First-principles data

Calculations on the gas-phase ligand exchange Sb(N(CH3)2)3 + Zn(C2H5)2 → Sb(N(CH3)2)2(C2H5) + Zn(N(CH3)2)(C2H5) with ωB97M-V//ωB97X-D3(BJ) (remark: not checked against measurements) yield a ΔH of reaction at 298 K of -7.0 kJ mol⁻¹, a Gibbs free energy of reaction at 100 °C and 1 bar of -13.2 kJ mol⁻¹, a Gibbs free energy of reaction at 200 °C and 1 bar of -14.6 kJ mol⁻¹, a Gibbs free energy of reaction at 300 °C and 1 bar of -16.0 kJ mol⁻¹ and a Gibbs free energy of reaction at 400 °C and 1 bar of -17.4 kJ mol⁻¹.
Calculations on a Cl atom (in Cl3In; bonded to In; one of 2 alike) of reacted InCl3 (inserted into a surface Ge-Si bond) on Si0.5Ge0.5(100)-(2×1), with one H on each dimer atom (coverage 0.82 per nm²) with r2SCAN ΔSCF on r2SCAN+rVV10 geometries (remark: not checked against measurements; one random arrangement of the alloy; other products may be lower) yield a Cl 2p3/2 BE shift (reference: Cl attached to In in InCl₃ vapor) of -3.22 eV, a ΔBE_initial(Cl 2p3/2) vs. Cl bonded to In in InCl₃(g) of -1.62 eV and a final-state effect on the Cl 2p3/2 core-electron binding energy shift from Cl bonded to In in gaseous InCl₃ of -1.60 eV.
With ωB97M-V//ωB97X-D3(BJ), we obtain for gaseous Re(N(CH3)2)Cl4 a 2S+1 (ground state) of 3.
Calculations on SiCl₄ on Ni/Si-terminated NiSi(111) with preadsorbed Cp (1.9 nm⁻²) (supercell area of 1.54 nm²) with RPBE//rev-vdW-DF2 (remark: the same calculation in rev-vdW-DF2 missed its lab check on clean surfaces; the clean surface's cell may differ in width) yield a change in adsorbate binding energy from the clean surface (positive = weakened, negative = strengthened) of -0.02 eV.
With r2SCAN, we obtain for an In atom (bonded to 6 O; 2.70 Å from the defect) at interstitial H (charge +1; as a hydroxyl; nearest metals Zn at 2.5 Å, Zn at 2.5 Å, In at 2.7 Å, In at 2.7 Å and In at 2.7 Å) in amorphous In-Ga-Zn-O (In:Ga:Zn = 1:1:2) (remark: such values missed their lab check, which had only other elements; a learned potential made the glass; includes a lasting rearrangement of the glass; the sign means little, as η is near 1) a ¹¹⁵In quadrupolar coupling constant C_Q of 144 MHz and an EFG tensor asymmetry of 0.98.
With PBEsol, we obtain for Hf₀.₅Zr₀.₅O₂:(Al,Mo) in the polar Pca2₁ phase, on 12.5% and 6.25% of cation sites respectively (stress-free, one Hf₁₃Zr₁₃Al₄Mo₂O₆₄ SQS, monodomain, 1 = long axis, 3 = polarization direction with fluorite as the nonpolar reference) (remark: not checked against measurements; uncertain, as one strain is very soft) a d33 piezoelectric coefficient of -3.4 pm/V, a d31 piezoelectric coefficient of -11.6 pm/V, a d32 piezoelectric coefficient of -3.2 pm/V, a d15 piezoelectric coefficient of -14.8 pm/V and a d24 piezoelectric coefficient of 9.9 pm/V.
Calculations on an O atom (bonded to 3 In and 1 Ga; 2.61 Å from the defect) at an O vacancy with one H 3.3 Å away (charge -1; as H on metal; the missing O was bonded to 2 Ga and 1 Zn; the metals nearest to the vacant site are Ga at 1.6 Å, In at 2.0 Å, Ga at 2.2 Å, Zn at 3.3 Å and In at 3.7 Å) in amorphous In-Ga-Zn-O (In:Ga:Zn = 10:1:1) with r2SCAN (remark: such values missed their lab check; a learned potential made the glass; it may ionize in a larger cell; metals trap two of the electrons, and in HSE06 such forms are almost never as stable as charge +1; includes a lasting rearrangement of the glass) yield an oxygen-17 quadrupolar coupling C_Q of -3.82 MHz and an EFG tensor asymmetry of 0.80.
With HSE06, we obtain for the Vac_Ge–Liᵢ complex in diamond-cubic Ge (spin magnetic moments of 1 and 0 μB in charge states -2 and -3, respectively) (remark: such values missed their lab check) an accepting-mode phonon energy ħΩ for charge state -2, along the -2/-3 configuration coordinate of 11 meV, a ΔE_rel at q = -3, initial geometry q = -2 of 0.25 eV, a SHR in charge state -3, from the geometry of charge state -2 of 17 and an accepting-mode phonon energy ħΩ for charge state -3, along the -2/-3 configuration coordinate of 14 meV.
Calculations on a Cl atom (bonded to Zr; one of 4 alike) of intact adsorbed ZrCl4 on a-Si₂N₂O with 1.7 NH₂/nm², 3.4 OH/nm² and 3.4 NH/nm² (adsorbed at a surface density of 0.85 × 10¹⁴ per cm²) with r2SCAN ΔSCF on r2SCAN+rVV10 geometries (remark: its lab check passed, but had no case like this; one small patch, and a learned potential made the glass; the surface is metastable, as it has a lower form) yield a Cl 2p3/2 BE (vs. E_vac of the adsorbate-free surface, one-point calibration to experiment) of 203.63 eV.
With r2SCAN, we obtain for TiAl₃ intermetallic [#139] (D0₂₂, uniaxial tension along [100], other stresses relaxed) a lowest phonon frequency at 12.5% tensile strain (small-supercell wavevectors, translational modes excluded, negative if imaginary) of 2.87 THz.
With HSE06 on r2SCAN geometries, we obtain for an In atom (bonded to 5 O; 3.51 Å from the defect) at interstitial H (charge -1; as a hydroxyl; nearest metals Zn at 2.1 Å, Zn at 2.4 Å, In at 2.7 Å, In at 2.8 Å and In at 2.9 Å) in a-In-Zn-O (cation ratio In:Zn = 2:1) (remark: such values missed their lab check, which had only other elements; a learned potential made the glass; it may ionize in a larger cell; metals trap two of the electrons, and in HSE06 such forms are almost never as stable as charge +1) a ¹¹⁵In quadrupolar coupling constant C_Q of 221 MHz.
Calculations on a free-standing (100) slab, 0.21 nm thick, of molybdenum nitride Mo₂N [#141] (conduction along [001] at 300 K, thickness of 1 atomic plane) with PBEsol on rescaled r2SCAN geometries (remark: not checked against measurements) yield a ballistic-limit G/W (chemical potential shift Δμ = -0.2 eV) of 2.77 G₀/nm, a ballistic-limit G/W (chemical potential shift Δμ = -0.1 eV) of 2.59 G₀/nm, a ballistic-limit G/W (chemical potential shift Δμ = +0.1 eV) of 2.15 G₀/nm and a ballistic-limit G/W (chemical potential shift Δμ = +0.2 eV) of 1.77 G₀/nm.